HgZn3BeTe5 [P1] was studied in PBEsol, where its formation energy equals -0.33 eV/atom.